Calculated properties

According to MACE-MPA-0 (machine-learned potential), Li2TaNbO6 (space group R3) has a shear modulus (Hill average) of 68.54 GPa, a Young's modulus (Hill average) of 169.3 GPa, an elastic constant C11 of 196.9 GPa, an elastic constant C12 of 51.73 GPa, an elastic constant C13 of 62.25 GPa and an elastic constant C33 of 213.3 GPa.

At the EAM (force field) level, TiW4 (space group Fmmm) shows a shear modulus (Hill average) of 118.8 GPa and a Young's modulus (Hill average) of 306.6 GPa.

According to MACE-MPA-0 (machine-learned potential), Pb6SeSTe4 (space group Cmmm) has a shear modulus (Hill average) of 19.63 GPa, a Young's modulus (Hill average) of 50.35 GPa, a highest zone-centre vibration of the computed cell of 181.1 cm⁻¹, a Poisson's ratio (Hill average) of 0.282, a longitudinal speed of sound in a polycrystal of 2.890 km/s and a transverse speed of sound in a polycrystal of 1.591 km/s.

According to PBEsol, InGaPAs (space group Pmm2) has a shear modulus (Hill average) of 36.45 GPa, a Young's modulus (Hill average) of 92.74 GPa, a Poisson's ratio (Hill average) of 0.272, a longitudinal speed of sound in a polycrystal of 4.809 km/s, a transverse speed of sound in a polycrystal of 2.690 km/s and an elastic Debye temperature of 309.3 K.

According to PET-OMat-S (machine-learned potential), Ru2Rh3Co3 (space group P3m1) has a shear modulus (Hill average) of 117.8 GPa, a Young's modulus (Hill average) of 292.6 GPa, an elastic constant C11 of 368.8 GPa, an elastic constant C12 of 116.2 GPa, an elastic constant C13 of 85.97 GPa and an elastic constant C33 of 381.7 GPa.

At the PBEsol level, BaCaSn2O6 (space group Fm-3m) shows a shear modulus (Hill average) of 92.50 GPa, a Young's modulus (Hill average) of 231.7 GPa, a highest zone-centre vibration of the computed cell of 795.2 cm⁻¹, a Poisson's ratio (Hill average) of 0.253, a longitudinal speed of sound in a polycrystal of 6.681 km/s and a transverse speed of sound in a polycrystal of 3.844 km/s.

At the rigid-ion Morse (force field) level, titanium orthosilicate (TiSiO4) (space group Cmmm) shows a shear modulus (Hill average) of 128.7 GPa, a Young's modulus (Hill average) of 332.8 GPa, a Poisson's ratio (Hill average) of 0.293, a longitudinal speed of sound in a polycrystal of 10.31 km/s, a transverse speed of sound in a polycrystal of 5.579 km/s and an elastic Debye temperature of 879.3 K.

According to MACE-MPA-0 (machine-learned potential), HfTiN2 (space group Pmmn) has a shear modulus (Hill average) of 163.5 GPa, a Young's modulus (Hill average) of 409.1 GPa, a Poisson's ratio (Hill average) of 0.251, a longitudinal speed of sound in a polycrystal of 7.027 km/s, a transverse speed of sound in a polycrystal of 4.051 km/s and an elastic Debye temperature of 609.6 K.